Q: What does hybrid DFT (HSE06) give for rhombohedral Al4NiLaGe2 in R-3m (biaxial ε_∥ = -2%, (0001) plane)?
A: The volume is 19 Å³ per atom.

Q: What does HSEsol give for hexagonal ZnIrLa in P-6m2 (+2.4% [1-100] uniaxial strain)?
A: The volume is 21 Å³ per atom.